First-principles data

Formula  Symmetry  Functional  Calculated minimum direct band gap with spin-orbit coupling [eV]
F6NaRb2Tl  Fm-3m  DFT (r2SCAN)  4.39